formula	space group	functional	heat of formation [eV per atom]
Pd2In3Pb	Fmm2	MACE-MPA-0 (machine-learned potential)	-0.3